Simulation summary

| Crystal | Symmetry | System | Functional | Remark | ΔE_sub [eV] |
|---|---|---|---|---|---|
| LaPd9Y2 | P4/mmm, tetragonal | substitutional Lu impurity at the Y site (LuY), 1 in 4 | r²SCAN+SOC | doubtful: it includes the strain energy of another functional's geometry | -0.14 |
| TaNbW2Se8 | P3m1 | In substituting for W (site 2 of 2), 1 in 8 | optPBE-vdW | doubtful: it includes the strain energy of another functional's geometry | 3.57 |
| Ga4SnSb2Se | I-42m | Te substituting for Sb, 1 in 8 | MACE-MPA-0+D3(BJ) (machine-learned potential) | - | -0.37 |
| Ir2Ni8Zn | C2/m, monoclinic | substitutional Ag impurity at the Ir site (AgIr), 1 in 6 | r2SCAN | - | 0.23 |